Calculated properties

A freestanding 0.4 nm (110) film of CoAl (space group Pm-3m) (2-layer slab) was studied in DFT-PBEsol, where its relaxed interlayer distance between layers 1 and 2 from the top equals 2.013 angstrom.